Calculations on rhombohedral LiNbSe₃ (space group R3c) with r2SCAN meta-GGA yield a mass density of 4.974 g cm⁻³, an average nearest-neighbor distance ⟨d_NN⟩ of 2.471 angstrom, a lattice parameter a of 6.617 angstrom, a lattice parameter c of 17.79 angstrom and an average distance from the Se site to its 4 nearest neighbors of 2.667 angstrom.
Calculations on monoclinic MgCd₂PClI₂ (space group Pm) with DFT (PBEsol) yield a Debye temperature derived from elastic moduli of 138.6 K.
With DFT (PBEsol), we obtain for orthorhombic Nb₂V₃Cr (space group Cmmm) a computed bandgap of 0.00 eV.
Calculations on tetragonal Cu₃Sc₃SiSe₈ (space group P-4) with r2SCAN meta-GGA (remark: doubtful) yield a direction-averaged hole mass m_h (harmonic mean) of 3.940 m₀.
With PET-OMat-S (machine-learned potential), we obtain for Pb4SSe3 (space group R-3m) a V/N of 29.3 Å³/atom.
With DFT (PBEsol), we obtain for trigonal Al₆N₅As (space group P31m) an elastic stiffness constant C33 of 323.0 GPa, an elastic stiffness constant C44 of 83.57 GPa, a Hill-averaged Poisson ratio of 0.264, a longitudinal sound speed in the polycrystalline material of 9.034 km s⁻¹, a v_t (polycrystal) of 5.117 km s⁻¹ and a Debye temperature derived from elastic moduli of 741.2 K.
Calculations on tetragonal CaZrIr₂ (space group P4/mmm) (-1.5% biaxial strain in the (001) plane) with DFT (PBEsol) (remark: without LO-TO splitting) yield a maximum zone-center phonon frequency (no LO-TO splitting) of 257 cm-1.
Calculations on orthorhombic LaYCo (space group Immm) (+1.6% uniaxial strain along [100], other dimensions held) with DFT (PBEsol) (remark: without LO-TO splitting) yield a maximum zone-center phonon frequency (no LO-TO splitting) of 185 cm-1.
Calculations on tetragonal Ir₂AuZn₃ (space group P4/mmm) with HSE06 hybrid DFT (remark: without LO-TO splitting) yield a maximum zone-center phonon frequency (no LO-TO splitting) of 227 cm-1.
With rev-vdW-DF2, we obtain for monoclinic La₂Lu₂S₄TeSe (space group C2) a direction-averaged hole mass m_h (harmonic mean) of 0.836 m₀.
Calculations on tetragonal Pt₂AgIn (space group P4/mmm) with HSE06 hybrid DFT yield a density of states within about 0.2 eV of the Fermi energy of 0.196 states/eV per atom, a mean carrier speed at the Fermi energy of 7.729 10⁵ m/s, a G_Hill of 59.55 GPa, a VRH-averaged elastic modulus E of 159.9 GPa, an elastic stiffness constant C11 of 220.5 GPa and an elastic stiffness constant C12 of 143.3 GPa.
With r2SCAN meta-GGA, we obtain for Nb4Ta3Mo2 (space group P-3m1) a mass density of 11.74 g cm⁻³, an average nearest-neighbor distance ⟨d_NN⟩ of 2.768 angstrom, a lattice parameter a of 4.642 angstrom, a lattice parameter c of 8.389 angstrom and an average distance from the Ta site to the atoms in its nearest-neighbour shell of 2.972 angstrom.